Simulation summary

- CdZn₃STe₃ in Pm, neutral V_{Te} center (site 2 of 3), 32-atom host supercell, chemical potentials taken from the elemental phases: MACE-MPA-0 (machine-learned potential) formation energy E_f 3.17 eV